First-principles data

r²SCAN gives Pᵢ diffusion in zinc blende ZnS (singly negative) a 3D migration barrier of 0.83 eV.